Calculated properties

hydroxylated anatase TiO₂(001) (4.7 terminal OH nm⁻²), reaction OH* + MeOH → OMe* + H2O (surface group's replacement), 1.28 nm² slab cell / r2SCAN+rVV10 / length of the new Ti-O bond in the product 1.83 Å